Computed values

amorphous Si58Al42 oxide | DFT (r2SCAN) (remark: a learned potential made the glass) | formation energy E_f: -2.970 eV/atom
72.6HfO2-14Ta2O5-13.4Al2O3 glass (mol%) | DFT (r2SCAN) (remark: a learned potential made the glass) | static relative permittivity: 17.371